Simulation summary

tetragonal TaNbSe8 (tantalum niobium selenide) (#89), (100) facet, film 5.9 angstroms in thickness
functional: DFT-PBEsol
N(E) within ~0.2 eV of E_F: 0.364 states/eV per atom

orthorhombic HZO (HfZrO4) (#65), (010) facet, film 6.9 angstroms in thickness
functional: DFT-PBE
average nearest-neighbor distance: 2.005 Å
z_max − z_min of the slab's atomic positions: 6.367 Å
shortest interatomic distance: 1.933 Å

Au-Ga compound AuGa2, (111) film, thickness: approx. 7 Å
functional: PBEsol+SOC
vacuum work function: 4.20 eV

Sn2SSe3 (P-3m1)
functional: hybrid DFT (HSE06)
calculated smallest direct gap: 1.453 eV

NiAs-type NiBi (P63/mmc), (10-10) surface, 14.2 Å film
functional: DFT-PBEsol
average nearest-neighbor distance: 2.607 Å
z_max − z_min of the slab's atomic positions: 12.78 Å
shortest interatomic distance: 2.537 Å

monoclinic In3GaSb4 (indium gallium antimonide) (#8), (010) facet, film 11.6 angstroms in thickness
functional: DFT-PBE
specific surface energy: 0.36 J/m^2

orthorhombic MoSi2C3 (#44)
functional: DFT-PBE
N(E) within ~0.2 eV of E_F: 0.456 states/eV per atom

(11-20)-oriented rhombohedral Hg5Se2Te3 surface (#160), film 6.8 angstroms in thickness
functional: DFT-PBEsol
ionization energy: 5.04 eV

Fe3Mo (Fm-3m)
functional: SevenNet-0 (machine-learned potential)
compression modulus: 200 GPa

orthorhombic Mo2WO9 (molybdenum tungsten oxide) (#65)
functional: PET-OMAD-S (machine-learned potential)
elastic-constant Debye temperature T_D: 626.9 K

trigonal RbK2AgCr2O8 (#164)
functional: DFT-PBE
remark: doubtful
harmonic mean of the directional hole effective masses: 6.589 m₀

monoclinic Sc2TiSiO7 (#8)
functional: PW91
remark: doubtful
harmonic mean of the directional hole effective masses: 4.707 m₀